nitrogen on the oxygen site near the interface of a-Al2O3 on a-InGaZn4O7, d_int = 2.2 Å (in a-InGaZn4O7, from interface #1); HISS (remark: one site in one model; includes a wider rearrangement of the stack; the same calculation in HSE06 missed its lab check); trap energy ET − EV for the +5/+4 transition, with respect to the a-InGaZn4O7 valence band: 1.46 eV; trap energy ET − EV for the +4/0 transition, with respect to the a-InGaZn4O7 valence band: 1.89 eV